Simulation summary

DFT (r2SCAN) run on interstitial molecular O₂ in amorphous InGaZnO₄ quenched at 3 K/ps, Fermi level at the conduction band minimum, against O2 gas (remark: a learned potential made the glass; not checked against measurements, and a related check on crystals missed; without dispersion) finished: standard deviation of the defect formation energy over void-adjacent sites (q = 0) = 0.15 eV, standard deviation of the defect formation energy over void-adjacent sites (q = -1) = 0.17 eV, standard deviation of the defect formation energy over void-adjacent sites (q = -2) = 0.28 eV